| compound | case | method | B-N Wiberg bond order (bond to the leaving group) | intrinsic atomic orbital charge on the central B [e] | intrinsic atomic orbital charge on the leaving N [e] |
|---|---|---|---|---|---|
| third intermediate in the aqueous cleavage of the B-N bond of B(NH2)(OH)-NHB(NH2)2 (a cluster model of boron nitride) by water (helped by H3PO4) | 3 further explicit waters, etchant at 1 mol/L, associative path; at this point: adduct | ωB97M-V/SMD//B3LYP-D4 | 0.61 | 0.84 | -0.72 |